compound, symmetry, method, result
monoclinic Sc₅ZrN₆, "C2/m, No. 12", DFT (r2SCAN), mean Bader charge (Sc) 1.84 e; mean Bader charge (Zr) 2.22 e; mean Bader charge (N) -1.91 e
tetragonal CsKSnF₄, "I4mm, No. 107", r²SCAN+rVV10, mean Bader charge (Cs) 0.89 e; mean Bader charge (K) 0.89 e; mean Bader charge (Sn) 1.57 e; mean Bader charge (F) -0.84 e
Mg3Zr, P4/mmm, DFT (r2SCAN), mean Bader charge (Mg) 0.52 e; mean Bader charge (Zr) -1.56 e
orthorhombic KEuBr₃, "Cmcm, No. 63", r²SCAN+rVV10, mean Bader charge (K) 0.85 e; mean Bader charge (Eu) 1.53 e; mean Bader charge (Br) -0.79 e